Computed values

PBEsol+D3(BJ) predicts that a neutral Si-site vacancy in SnGeSi2O8 [Cmmm, no. 65] (24-atom simulation cell) has a total magnetization of the cell of 3.943 μ_B and a maximum local spin moment of 0.376 μ_B.

hybrid DFT (HSE06) gives a neutral Sb-site vacancy (next to 2 Ga and 2 In) in InGa3Sb3As [Amm2, no. 38] (32-atom simulation cell) (remark: doubtful) a total magnetization of the cell of 0.250 μ_B and a maximum local spin moment of 0.015 μ_B.

HSEsol predicts that a S atom occupying an I lattice site in Na3Cl2I [P-3m1, no. 164] (ε_biaxial = +2.4%, strain plane (0001) in the ordered-cell basis, doping level 1/4) (remark: doubtful) has a total magnetization of the cell of 1 μ_B.

mBJ gives an As atom occupying a Se lattice site in Tl3VSe4 [I-43m, no. 217] (1 out of 16) a total magnetization of the cell of 1.001 μ_B and a maximum local spin moment of 0.243 μ_B.

RPBE gives a neutral Ba-site vacancy in BaS2 [C2/c, no. 15] (24-atom simulation cell) a total magnetization of the cell of 1.966 μ_B and a maximum local spin moment of 0.125 μ_B.

revPBE+D3(BJ) predicts that Sb substituting for Si in beta-Si3N4 [P63/m] (1 in 12) (remark: doubtful) has a total magnetization of the cell of 0.333 μ_B and a maximum local spin moment of 0.052 μ_B.

DFT (r2SCAN) predicts that Mn substituting for Al (site 2 of 3) in GaAlN2 [P3m1] (1 in 12) has a total magnetization of the cell of 3.998 μ_B and a maximum local spin moment of 3.598 μ_B.

DFT (PBEsol) gives Sb substituting for Se (next to 3 W) in WMoS2Se2 [P3m1] (1 in 8) (remark: doubtful) a total magnetization of the cell of 0.000 μ_B and a maximum local spin moment of 0.000 μ_B.

DFT (LDA) predicts that Sb substituting for Sn (site 3 of 4) in Sn2SSe3 [P2/m] (12.5% Sb) (remark: doubtful) has a total magnetization of the cell of 0.326 μ_B and a maximum local spin moment of 0.045 μ_B.

DFT (PBEsol) gives a neutral N-on-C antisite in Cs2LiIrC6N6 [Fm-3m, no. 225] (32-atom simulation cell) a total magnetization of the cell of 1 μ_B and a maximum local spin moment of 0.169 μ_B.

PBE+D3(BJ) gives a neutral B vacancy in AlBNP [P3m1] (36-atom cell) (remark: doubtful) a total magnetization of the cell of 0.295 μ_B and a maximum local spin moment of 0.014 μ_B.

vdW-DF-C09 gives a Mo atom occupying a Ta lattice site in Li2TaNbO6 [R-3, no. 148] (1 out of 4) (remark: doubtful) a total magnetization of the cell of 0.333 μ_B and a maximum local spin moment of 0.201 μ_B.

TPSS gives a Fe atom occupying a Zn lattice site in wurtzite ZnS (25% Fe doping) a total magnetization of the cell of 4 μ_B and a maximum local spin moment of 3.340 μ_B.

DFT (PBEsol) gives a neutral In vacancy in InAlN2 [I-42d] (32-atom cell) (remark: doubtful: the cell, or its vacuum, may be too small for this result) a total magnetization of the cell of 0.999 μ_B and a maximum local spin moment of 0.160 μ_B.

PBE+D3(BJ) predicts that a C atom occupying a N lattice site (site 2 of 2) in phenacite-type Ge3N4 (1 out of 16) has a total magnetization of the cell of 0.999 μ_B and a maximum local spin moment of 0.381 μ_B.

DFT (PBEsol) gives a neutral In vacancy (next to 4 As) in InAlAsSb [P3m1] (36-atom cell) (remark: doubtful) a total magnetization of the cell of 0.484 μ_B and a maximum local spin moment of 0.056 μ_B.

PBEsol+U predicts that a neutral Nb-site vacancy (10-fold site) in Nb2MnCoSb2 [R3m, no. 160] (24-atom simulation cell) (remark: doubtful) has a total magnetization of the cell of 4.999 μ_B and a maximum local spin moment of 3.202 μ_B.

optB88-vdW predicts that a neutral Sc-site vacancy (site 2 of 2) in Sc4InN5 [R-3m, no. 166] (30-atom simulation cell) (remark: doubtful: the moment doesn't fit the electron count, so bands are partly filled on this k-mesh) has a total magnetization of the cell of 1.297 μ_B and a maximum local spin moment of 0.141 μ_B.

DFT (PBEsol) gives a Bi atom occupying a Ge lattice site (3-fold site) in SnSi2CGe2 [P3m1, no. 156] (ε_biaxial = -2%, strain plane (0001) in the ordered-cell basis, doping level 1/8) (remark: doubtful) a total magnetization of the cell of 0.268 μ_B and a maximum local spin moment of 0.007 μ_B.

DFT (r2SCAN) predicts that Hf substituting for Y in YNi5 [P6/mmm] (1 in 6) (remark: doubtful) has a total magnetization of the cell of 10.24 μ_B.

DFT (r2SCAN) gives a neutral Na vacancy in Na2LiN3O6 [Cm] (24-atom cell) a total magnetization of the cell of 1 μ_B and a maximum local spin moment of 0.232 μ_B.

DFT (PBE) gives a B atom occupying a C lattice site (next to 3 Si and 1 Ti) in HfTi2Si3C6 [P31m, no. 157] (5.56% B doping) a total magnetization of the cell of 1 μ_B and a maximum local spin moment of 0.191 μ_B.

vdW-DF-C09 predicts that the neutral vacancy (site 1 of 2) in graphite (C) [P63/mmc, no. 194] (48-atom simulation cell) (remark: doubtful) has a total magnetization of the cell of 0.491 μ_B and a maximum local spin moment of 0.124 μ_B.

PBE+D3(BJ) predicts that As substituting for S in ZrHfS2Se2 [P-3m1] (1 in 8) (remark: doubtful) has a total magnetization of the cell of 0.336 μ_B and a maximum local spin moment of 0.045 μ_B.